First-principles data

We ran r²SCAN on CoGe2 in Fm-3m and found that its average Bader charge of Co is -0.35 e and its average Bader charge of Ge is 0.17 e.
When CrZrSbO6 in P42nm is calculated with r²SCAN+U, the average Bader charge of Cr is 1.94 e, the average Bader charge of Zr is 2.73 e, the average Bader charge of Sb is 3.10 e and the average Bader charge of O is -1.29 e.
We ran r²SCAN on Y$_{2}$Zn in Pnma and found that its average Bader charge of Y is 1.24 e and its average Bader charge of Zn is -2.47 e.
We ran r²SCAN+U on MnCr$_{2}$AsO$_{8}$ in Cmmm and found that its average Bader charge of Mn is 2.05 e, its average Bader charge of Cr is 2.02 e, its average Bader charge of As is 2.91 e and its average Bader charge of O is -1.12 e.
We ran r²SCAN on Nb4Al2C in Fd-3m and found that its average Bader charge of Nb is 0.52 e, its average Bader charge of Al is -0.09 e and its average Bader charge of C is -1.89 e.
When SrCo$_{2}$Ga in P6$_{3}$/mmc is calculated with r²SCAN, the average Bader charge of Sr is 1.33 e, the average Bader charge of Co is -0.50 e and the average Bader charge of Ga is -0.33 e.
We ran r²SCAN+rVV10 on C$_{13}$H$_{19}$BO$_{3}$ in P$\bar{1}$ and found that its average Bader charge of C is 0.05 e, its average Bader charge of H is 0.05 e, its average Bader charge of B is 2.29 e and its average Bader charge of O is -1.32 e.
When C$_{14}$H$_{19}$NO$_{2}$ in P2$_{1}$ is calculated with r²SCAN+rVV10, the average Bader charge of C is 0.22 e, the average Bader charge of H is 0.04 e, the average Bader charge of O is -1.22 e and the average Bader charge of N is -1.26 e.
We ran r²SCAN on PdCu$_{2}$Al$_{4}$ in I4/mmm and found that its average Bader charge of Pd is -2.79 e, its average Bader charge of Cu is -1.62 e and its average Bader charge of Al is 1.51 e.
When FrNbF$_{6}$ in P4$_{2}$/mcm is calculated with r²SCAN, the average Bader charge of Fr is 0.98 e, the average Bader charge of Nb is 3.17 e and the average Bader charge of F is -0.69 e.
When Th$_{8}$In in I4/mmm is calculated with r²SCAN, the average Bader charge of Th is 0.13 e and the average Bader charge of In is -1.05 e.
When RbAg$_{2}$(CO$_{3}$)$_{2}$ in P$\bar{1}$ is calculated with r²SCAN, the average Bader charge of Rb is 0.90 e, the average Bader charge of Ag is 0.84 e, the average Bader charge of C is 2.36 e and the average Bader charge of O is -1.22 e.
We ran r²SCAN on Y3Mg3Rh2Al in P-62m and found that its average Bader charge of Y is 1.54 e, its average Bader charge of Mg is 1.37 e, its average Bader charge of Rh is -2.85 e and its average Bader charge of Al is -3.02 e.
We ran r²SCAN on SrAlSn$_{3}$ in I4mm and found that its average Bader charge of Sr is 1.43 e, its average Bader charge of Al is 0.89 e and its average Bader charge of Sn is -0.78 e.
When YHfNi2Al4 in Amm2 is calculated with r²SCAN, the average Bader charge of Y is 1.56 e, the average Bader charge of Hf is 1.32 e, the average Bader charge of Ni is -3.12 e and the average Bader charge of Al is 0.84 e.
We ran r²SCAN+rVV10 on C$_{26}$H$_{26}$Cl$_{4}$P$_{2}$W in P$\bar{1}$ and found that its average Bader charge of W is 1.86 e, its average Bader charge of C is -0.18 e, its average Bader charge of P is 1.76 e, its average Bader charge of H is 0.06 e and its average Bader charge of Cl is -0.58 e.
We ran r²SCAN+U on K2Mn3F8 in C2/m and found that its average Bader charge of K is 0.91 e, its average Bader charge of Mn is 1.63 e and its average Bader charge of F is -0.84 e.
We ran r²SCAN on Mg11In13 in Cmmm and found that its average Bader charge of Mg is 1.42 e and its average Bader charge of In is -1.20 e.
When Cu$_{2}$GeSe$_{4}$ in I$\bar{4}$2m is calculated with r²SCAN, the average Bader charge of Cu is 0.48 e, the average Bader charge of Ge is 0.96 e and the average Bader charge of Se is -0.48 e.
We ran r²SCAN on Ba2SrMoO6 in Fm-3m and found that its average Bader charge of Ba is 1.62 e, its average Bader charge of Sr is 1.57 e, its average Bader charge of Mo is 2.90 e and its average Bader charge of O is -1.28 e.
When C14H13N3O6 in P21 is calculated with r²SCAN+rVV10, the average Bader charge of C is 0.18 e, the average Bader charge of H is 0.19 e, the average Bader charge of O is -0.74 e and the average Bader charge of N is -0.15 e.
When Mn4Co5Zn in P4/mmm is calculated with r²SCAN, the average Bader charge of Mn is 0.49 e, the average Bader charge of Co is -0.40 e and the average Bader charge of Zn is 0.08 e.
When Mg$_{3}$H$_{5}$F in P2/m is calculated with r²SCAN, the average Bader charge of Mg is 1.70 e, the average Bader charge of H is -0.83 e and the average Bader charge of F is -0.94 e.
We ran r²SCAN on BiSbTeO$_{6}$ in P$\bar{3}$1c and found that its average Bader charge of Bi is 2.08 e, its average Bader charge of Sb is 3.04 e, its average Bader charge of Te is 2.36 e and its average Bader charge of O is -1.25 e.